DFT results

Q: What does r2SCAN on HSE06 geometries give for substitutional iridium on the titanium site in tetragonal SrTiO$_{3}$ (charge +1, spin 1, about C1 symmetry, nucleus: Ir with 6 O at 1.88 to 1.98 Å, part of the defect and with the most spin) (remark: some of the distortion may be the host's own)?
A: The net spin on the atom (in its Voronoi cell) is 1.078 electrons.